formula & symmetry & case & method & remark & result \\
\hline
N$_6$Ta$_5$ & P6$_3$/mcm, no. 193 & Cu$_{\mathrm{N}}$ & RPBE on r²SCAN geometries & not checked against measurements & heat of solution of copper (references: bulk Cu, N$_2$) 3.15 eV \\
atomic O adlayer on Cu(111) & - & A = 0.9 nm² & rev-vdW-DF2 & the surface itself rearranges & average formation energy per adsorbate at a coverage of 5.5 nm⁻², relative to gas-phase O$_2$ -1.68 eV; average formation energy per adsorbate at a coverage of 6.7 nm⁻², relative to gas-phase O$_2$ -1.62 eV \\
N on O's site in amorphous Ga2O3 & - & at an O site originally bonded to Ga at 1.83 Å, Ga at 1.93 Å, Ga at 1.95 Å, Fermi level at the conduction band minimum, against ½N2 and ½O2 & HISS & a learned potential made the glass; not checked against measurements, and a related check on crystals missed; one site in one model & formation energy at charge +1 6.75 eV; formation energy at charge -1 2.62 eV \\
otherwise H-covered Si(110) & - & band of the Si-H stretch of SiH bonded to Ge and two Si (one mode per cell) at the reacting site before the step SiH2Cl2(g) → SiHCl2* + H* (at two bonded surface atoms (bare Ge and bare Ge)), 1.3 nm² cell & r²SCAN+rVV10 & - & mean bond length ⟨r⟩ of the stretching bonds 1.497 Å; Cartesian interatomic force constant along the bond 15.6 eV/Å² \\
bare Mo(110) & - & reaction MeSH → SMe* + H* (by S-H scission; MeSH = methanethiol), 1.12 nm² cell & rev-vdW-DF2//r²SCAN+rVV10 & r2SCAN+rVV10 missed its lab check on barriers & activation barrier relative to the adsorbed state 0.17 eV; transition-state level, with the zero of energy at the separated reactants -1.46 eV \\
chlorine substituting for oxygen in amorphous gallium zinc oxide with Ga:Zn = 1:2 & - & charge +1, as a chloride ion, with Cl bonded to Ga at 2.34 Å, Zn at 2.43 Å, Zn at 2.60 Å, Zn at 2.80 Å & r2SCAN & a learned potential made the glass & highest local vibrational mode frequency of the defect (harmonic, frozen host) 289 cm^-1; QTAIM charge of that Cl atom -0.63 e \\
gaseous Hf(NMe2)3(OEt) & - & name: tris(dimethylamido)(ethoxo)hafnium & binary-encounter-Bethe (BEB) theory on Hartree-Fock orbitals with an ωB97M-V threshold & not checked against measurements; Hartree-Fock's electronic state may differ from DFT's & electron-impact ionization rate constant (Maxwellian EEDF, T$_e$ = 2 eV) 1e-15 m³/s; electron-impact ionization rate constant (Maxwellian EEDF, T$_e$ = 3 eV) 7.1e-15 m³/s; electron-impact ionization rate constant (Maxwellian EEDF, T$_e$ = 5 eV) 4.3e-14 m³/s; electron-impact ionization rate constant (Maxwellian EEDF, T$_e$ = 10 eV) 2.3e-13 m³/s \\
BHCl/Ru(0001) & - & - & optB88-vdW//rev-vdW-DF2 & the same calculation in rev-vdW-DF2 missed its lab check & formation energy referenced to gas-phase BH$_3$, HCl and H$_2$ -2.80 eV \\
aluminum interstitial in amorphous ZrO$_2$ & - & q = +3, cell-to-cell mean & RPA on r²SCAN's orbitals & not checked against measurements; a learned potential made the glass; a lower path may be missing; from 1 of 3 cells & r2SCAN-referenced change in the barrier to diffuse 10 Å away from the lowest site 0.20 eV \\
gaseous MoCl3(OiPr) & - & name: trichloro(isopropoxo)molybdenum & ωB97X-D3(BJ) & - & highest Cl Hirshfeld spin population 0.13; integrated Hirshfeld spin density on the isopropoxy group 0.09 \\
a free-standing (100) film of 8 cation layers cut from non-polar orthorhombic (Pbcn) ZrO2 & - & indexed on a 5.0 × 5.6 × 5.2 Å cell, bare & r²SCAN+rVV10 & not checked against measurements; the Pbcn crystal isn't quite a minimum; it may have no barrier to the lower form; only metastable & modulus of the in-plane polar displacement u$_{IP}$ (cations relative to anions, slab centre) 0.183 Å; absolute value of the out-of-plane polar displacement u$_{OOP}$ (cations relative to anions, slab centre) 0.000 Å \\
initially bare Al(111), after adsorbing 10.9 Cl per nm² & - & 0.83 nm² cell & r²SCAN+rVV10 & a rebuilt layer, which a real surface needn't reach; this method missed its lab check on level shifts & work function 5.72 eV; work function shift with respect to the unmodified surface 1.53 eV \\